{"compound": "amorphous InGaZnO4 (cooled at 3 K/ps)", "system": "Zn atom (neighbours O at 2.00, 2.03, 2.05 and 2.23 Å; H at 1.79 Å; nearest metal In at 2.93 Å; 1.79 Å from the defect) at interstitial H (charge -1; as H on metal; nearest metals Zn at 1.8 Å, In at 1.9 Å, Zn at 2.5 Å, In at 3.4 Å and Zn at 3.5 Å)", "method": "r2SCAN", "remark": "not checked against measurements; a learned potential made the glass; usually not the lowest form at this charge; includes a lasting rearrangement of the glass; without the cell's charged background, about 0.2 eV higher per unit of positive charge; with the core hole its sign may differ", "initial-state Zn 1s core-level binding energy shift relative to the Zn average in the defect-free film [eV]": 0.45, "initial-state zinc 1s core-electron binding energy minus that of the same atom without the defect [eV]": 0.47}